Simulation summary

According to r2SCAN, an O vacancy with added F near the interface of SiO2 on Si0.5Ge0.5(001) strained to Si (0.3 Å into the Si0.5Ge0.5 from interface 1) (remark: one site in one model; shallow levels aren't counted) has an equilibrium charge state with EF = E_VBM of Si0.5Ge0.5 of 1 e and a stable defect charge state at EF = EC of Si0.5Ge0.5 of -1 e.
According to TASK, N on Si's site near the interface of pseudomorphic Si0.5Ge0.5 on Si(001) (3.1 Å into the Si from interface 1) (remark: one site in one model; shallow levels aren't counted) has an equilibrium charge state with EF = E_VBM of Si0.5Ge0.5 of 0.00 e and a stable defect charge state at EF = EC of Si0.5Ge0.5 of -1 e.